Calculated properties

crystal, space group, case, functional, remark, result
Hf3TiVN5, R3m, "neutral V-on-Ti antisite, 40-atom cell", DFT (PBEsol), -, spin polarisation of the electronic states near the Fermi level 0.45 %; total magnetization of the cell 0.703 Bohr magnetons; maximum local spin moment 0.558 Bohr magnetons
Mn8Co, I4/mmm, "(101) surface, 9.4 Å thick layer", DFT (PBEsol), doubtful, spin polarisation of the electronic states near the Fermi level 0.99 %; maximum local spin moment 2.754 Bohr magnetons
Co3Cu4, R3m, "(11-20) surface, 3.7 Å film", r²SCAN+rVV10, doubtful, spin polarisation of the electronic states near the Fermi level -47.23 %
NbCo2Te3, P2_1/m, "2D sheet, number of layers: 2", DFT (LDA), "doubtful: differences from other cells or methods may come from unequal k-meshes, smearings or other settings", spin polarisation of the electronic states near the Fermi level -42.01 %